Calculated properties

r²SCAN run on Al6CuNiPt2 (P3m1), (11-20) face, 6.2 Å thick film finished: E_surf = 1.55 J m-2
PBEsol run on Al3Pt2Ru2Ti (P4mm), (110) face, 10.9 Å thick film finished: E_surf = 1.91 J m-2
HSE06 run on Zn6AgPd2 (P-62m), (10-10) face, 6.4 Å thick film (remark: doubtful: it includes the strain energy of another functional's geometry) finished: E_surf = 1.16 J m-2
revTPSS run on AlNaSe2 (I-42d), (110) face, 4.7 Å thick film (remark: doubtful: it includes the strain energy of another functional's geometry) finished: E_surf = 0.19 J m-2
PET-OMat-S (machine-learned potential) run on ZnCu3Ni4 (I4/mmm), (100) face, 4.0 Å thick film finished: E_surf = 1.70 J m-2
r2SCAN+D3(BJ) run on In2Mg (C2/c), (001) face, 13.7 Å thick film (remark: doubtful: it includes the strain energy of another functional's geometry) finished: E_surf = 0.78 J m-2
r²SCAN run on Pt3U (P63/mmc), (0001) face, 5.0 Å thick film (remark: doubtful) finished: E_surf = 1.51 J m-2
PBEsol+D3 run on SnCs2Cl2I2 (I4/mmm), (100) face, 13.8 Å thick film (remark: doubtful: it includes the strain energy of another functional's geometry) finished: E_surf = 0.26 J m-2
PET-OMat-S (machine-learned potential) run on In2AgSc3 (P-3m1), (10-10) face, 12.8 Å thick film finished: E_surf = 1.07 J m-2
PBEsol run on AlLiSe2 (I-42d), (110) face, 4.1 Å thick film finished: E_surf = 0.28 J m-2
PET-MAD-S 1.6 (machine-learned potential) run on Au2KRb (Amm2), (010) face, 14.1 Å thick film finished: E_surf = 0.36 J m-2
HSE06 run on hexagonal BaBr2 (P-62m), (10-10) face, 7.3 Å thick film finished: E_surf = 0.18 J m-2